EAM (force field) predicts that Ag$_{4}$Ni$_{5}$ (C2/m, no. 12) has a shear modulus (VRH average) of 33.19 GPa, an E$_{VRH}$ of 90.41 GPa, a highest phonon frequency at q = 0 for the cell used in the calculation of 275.7 cm⁻¹, a ν$_{H}$ of 0.362, a longitudinal sound velocity v$_{l}$ (polycrystalline) of 4.023 km/s and a transverse sound velocity v$_{t}$ of the polycrystalline aggregate of 1.870 km/s.
PET-OMat-S (machine-learned potential) predicts that Al6B2N2As5P (P1) has a shear modulus (VRH average) of 51.44 GPa, an E$_{VRH}$ of 128.8 GPa, a highest phonon frequency at q = 0 for the cell used in the calculation of 745.1 cm⁻¹, an excess enthalpy over a mechanical mixture of Cm Al$_{3}$BNP$_{3}$ and Cm Al$_{3}$BNAs$_{3}$ of -7.724 meV per atom, a ν$_{H}$ of 0.252 and a longitudinal sound velocity v$_{l}$ (polycrystalline) of 6.468 km/s.
PBEsol predicts that MgBeSn$_{2}$As$_{4}$ (I$\bar{4}$, no. 82) has a shear modulus (VRH average) of 29.37 GPa, an E$_{VRH}$ of 75.55 GPa, an elastic stiffness constant C$_{11}$ of 81.90 GPa, an elastic stiffness constant C$_{12}$ of 46.68 GPa, an elastic stiffness constant C$_{13}$ of 45.40 GPa and an elastic stiffness constant C$_{33}$ of 92.04 GPa.
MACE-MPA-0 (machine-learned potential) gives Ta$_{5}$Mo$_{3}$ (P4/mmm, no. 123) a shear modulus (VRH average) of 71.87 GPa, an E$_{VRH}$ of 196.8 GPa, an elastic stiffness constant C$_{11}$ of 417.1 GPa, an elastic stiffness constant C$_{12}$ of 167.1 GPa, an elastic stiffness constant C$_{13}$ of 168.7 GPa and an elastic stiffness constant C$_{33}$ of 418.6 GPa.
EAM (force field) gives TiW$_{8}$ (I4/mmm, no. 139) a shear modulus (VRH average) of 141.4 GPa, an E$_{VRH}$ of 362.1 GPa, an elastic stiffness constant C$_{11}$ of 439.8 GPa, an elastic stiffness constant C$_{12}$ of 191.7 GPa, an elastic stiffness constant C$_{13}$ of 186.9 GPa and an elastic stiffness constant C$_{33}$ of 461.4 GPa.
SevenNet-l3i5+D3(BJ) (machine-learned potential) predicts that ZrPt$_{2}$S$_{6}$ (C2/m, no. 12) has a shear modulus (VRH average) of 22.24 GPa, an E$_{VRH}$ of 58.74 GPa and a ν$_{H}$ of 0.321.
PET-OMAD-S (machine-learned potential) predicts that WMo$_{3}$P$_{6}$Sb$_{2}$ (Cm, no. 8) has a shear modulus (VRH average) of 92.88 GPa, an E$_{VRH}$ of 234.7 GPa, a highest phonon frequency at q = 0 for the cell used in the calculation of 438.7 cm⁻¹, a ν$_{H}$ of 0.264, a longitudinal sound velocity v$_{l}$ (polycrystalline) of 6.093 km/s and a transverse sound velocity v$_{t}$ of the polycrystalline aggregate of 3.452 km/s.
PBEsol predicts that Hg$_{2}$Zn$_{3}$Se$_{2}$Te$_{3}$ (R3m, no. 160) has a shear modulus (VRH average) of 19.67 GPa, an E$_{VRH}$ of 52.25 GPa, an elastic stiffness constant C$_{11}$ of 81.27 GPa, an elastic stiffness constant C$_{12}$ of 36.92 GPa, an elastic stiffness constant C$_{13}$ of 32.57 GPa and an elastic stiffness constant C$_{33}$ of 89.50 GPa.
SevenNet-l3i5 (machine-learned potential) predicts that La$_{4}$GeSb (P2$_{1}$/m, no. 11) (remark: doubtful: it relaxed to a cell whose proportions differ from the given one's by over 8%) has a shear modulus (VRH average) of 12.74 GPa, an E$_{VRH}$ of 34.82 GPa, a ν$_{H}$ of 0.366, a longitudinal sound velocity v$_{l}$ (polycrystalline) of 3.069 km/s, a transverse sound velocity v$_{t}$ of the polycrystalline aggregate of 1.411 km/s and a θ$_{D}$ from elastic constants of 148.4 K.
SevenNet-l3i5 (machine-learned potential) gives Sc$_{2}$GaAlAs$_{4}$ (Amm2, no. 38) a shear modulus (VRH average) of 6.61 GPa, an E$_{VRH}$ of 19.03 GPa, a highest phonon frequency at q = 0 for the cell used in the calculation of 289.2 cm⁻¹, a ν$_{H}$ of 0.439, a longitudinal sound velocity v$_{l}$ (polycrystalline) of 4.004 km/s and a transverse sound velocity v$_{t}$ of the polycrystalline aggregate of 1.319 km/s.
PET-OMAD-S (machine-learned potential) gives ordered Cd$_{0.8}$Zn$_{0.2}$Te (I$\bar{4}$, no. 82) a shear modulus (VRH average) of 15.71 GPa, an E$_{VRH}$ of 41.84 GPa, an elastic stiffness constant C$_{11}$ of 58.64 GPa, an elastic stiffness constant C$_{12}$ of 30.87 GPa, an elastic stiffness constant C$_{13}$ of 35.04 GPa and an elastic stiffness constant C$_{33}$ of 54.19 GPa.
PET-MAD-S 1.6 (machine-learned potential) predicts that Hf$_{2}$Ti$_{5}$N$_{7}$ (R$\bar{3}$m, no. 166) has a shear modulus (VRH average) of 148.3 GPa, an E$_{VRH}$ of 370.5 GPa, an elastic stiffness constant C$_{11}$ of 429.0 GPa, an elastic stiffness constant C$_{12}$ of 134.1 GPa, an elastic stiffness constant C$_{13}$ of 172.6 GPa and an elastic stiffness constant C$_{33}$ of 399.0 GPa.
PBEsol predicts that Rb$_{2}$TeO$_{2}$F$_{4}$ (C2/m, no. 12) has a shear modulus (VRH average) of 9.95 GPa, an E$_{VRH}$ of 26.04 GPa, a ν$_{H}$ of 0.308, a longitudinal sound velocity v$_{l}$ (polycrystalline) of 2.857 km/s and a transverse sound velocity v$_{t}$ of the polycrystalline aggregate of 1.504 km/s.
PBEsol gives Tl$_{2}$ZnSnSe$_{4}$ (I$\bar{4}$2m, no. 121) a shear modulus (VRH average) of 15.30 GPa, an E$_{VRH}$ of 39.46 GPa, an elastic stiffness constant C$_{11}$ of 47.93 GPa, an elastic stiffness constant C$_{12}$ of 19.48 GPa and an elastic stiffness constant C$_{13}$ of 18.19 GPa.
PET-MAD-S 1.6+D3(BJ) (machine-learned potential) predicts that GaAl4As4Sb (I-4m2) has a shear modulus (VRH average) of 37.12 GPa, an E$_{VRH}$ of 93.54 GPa, an elastic stiffness constant C$_{11}$ of 120.0 GPa, an elastic stiffness constant C$_{12}$ of 25.99 GPa, an elastic stiffness constant C$_{13}$ of 48.64 GPa and an elastic stiffness constant C$_{33}$ of 98.14 GPa.
SevenNet-l3i5+D3(BJ) (machine-learned potential) predicts that ordered Ba$_{0.5}$Ca$_{0.5}$F (R$\bar{3}$m, no. 166) has a shear modulus (VRH average) of 6.43 GPa, an E$_{VRH}$ of 18.15 GPa, an elastic stiffness constant C$_{11}$ of 49.25 GPa, an elastic stiffness constant C$_{12}$ of 38.12 GPa, an elastic stiffness constant C$_{13}$ of 23.15 GPa and an elastic stiffness constant C$_{33}$ of 43.11 GPa.
MACE-MPA-0+D3(BJ) (machine-learned potential) gives MgZn$_{7}$SSe$_{7}$ (Cm, no. 8) a shear modulus (VRH average) of 25.25 GPa, an E$_{VRH}$ of 66.96 GPa and a ν$_{H}$ of 0.326.
PET-MAD-S 1.6 (machine-learned potential) predicts that Al$_{2}$Ga$_{2}$NPAs$_{2}$ (C2, no. 5) has a shear modulus (VRH average) of 55.13 GPa, an E$_{VRH}$ of 137.4 GPa, an excess enthalpy over a mechanical mixture of I$\bar{4}$2m Ga$_{4}$NPAs$_{2}$ and I$\bar{4}$2m Al$_{4}$NPAs$_{2}$ of -1.421 meV per atom, a ν$_{H}$ of 0.246, an empirical Vickers hardness estimate of 8.324 GPa and a longitudinal sound velocity v$_{l}$ (polycrystalline) of 6.143 km/s.
MACE-MPA-0 (machine-learned potential) gives TaNbPd10Ag4 (Cmmm) a shear modulus (VRH average) of 56.52 GPa, an E$_{VRH}$ of 149.7 GPa, a highest phonon frequency at q = 0 for the cell used in the calculation of 203.2 cm⁻¹, an excess enthalpy over a mechanical mixture of I4/mmm NbPd$_{5}$Ag$_{2}$ and I4/mmm TaPd$_{5}$Ag$_{2}$ of 0.429 meV per atom, a ν$_{H}$ of 0.324 and a longitudinal sound velocity v$_{l}$ (polycrystalline) of 4.370 km/s.
PBEsol gives InN (P42/mnm) a shear modulus (VRH average) of 44.71 GPa, an E$_{VRH}$ of 119.9 GPa, an elastic stiffness constant C$_{11}$ of 159.9 GPa, an elastic stiffness constant C$_{12}$ of 95.00 GPa, an elastic stiffness constant C$_{13}$ of 100.6 GPa and an elastic stiffness constant C$_{33}$ of 234.2 GPa.
MACE-MPA-0 (machine-learned potential) gives Sc$_{6}$Pb$_{2}$S (P$\bar{3}$m1, no. 164) a shear modulus (VRH average) of 27.70 GPa, an E$_{VRH}$ of 72.87 GPa, an elastic stiffness constant C$_{11}$ of 104.6 GPa, an elastic stiffness constant C$_{12}$ of 52.51 GPa, an elastic stiffness constant C$_{13}$ of 43.20 GPa and an elastic stiffness constant C$_{33}$ of 104.5 GPa.
MACE-MPA-0 (machine-learned potential) predicts that Ni12AlAs3 (P4/mmm) has a shear modulus (VRH average) of 68.07 GPa, an E$_{VRH}$ of 181.5 GPa, an elastic stiffness constant C$_{11}$ of 248.9 GPa, an elastic stiffness constant C$_{12}$ of 146.7 GPa, an elastic stiffness constant C$_{13}$ of 146.1 GPa and an elastic stiffness constant C$_{33}$ of 253.2 GPa.
PET-OMat-S (machine-learned potential) predicts that Nb$_{2}$CoRuAl (C2/c, no. 15) has a shear modulus (VRH average) of 46.36 GPa, an E$_{VRH}$ of 128.4 GPa, a highest phonon frequency at q = 0 for the cell used in the calculation of 398.2 cm⁻¹, an excess enthalpy over a mechanical mixture of Immm Nb$_{2}$Co$_{2}$Al and Immm Nb$_{2}$Ru$_{2}$Al of 3.123 meV per atom, a ν$_{H}$ of 0.385 and a longitudinal sound velocity v$_{l}$ (polycrystalline) of 5.590 km/s.
PET-OMat-S (machine-learned potential) predicts that SrCa$_{3}$Pd$_{4}$Cu$_{2}$Ge$_{6}$ (Cm, no. 8) has a shear modulus (VRH average) of 25.98 GPa, an E$_{VRH}$ of 69.14 GPa, a highest phonon frequency at q = 0 for the cell used in the calculation of 243.8 cm⁻¹, an excess enthalpy over a mechanical mixture of Amm2 Ca$_{2}$Pd$_{2}$CuGe$_{3}$ and Amm2 Sr$_{2}$Pd$_{2}$CuGe$_{3}$ of 0.455 meV per atom, a ν$_{H}$ of 0.331 and a longitudinal sound velocity v$_{l}$ (polycrystalline) of 4.094 km/s.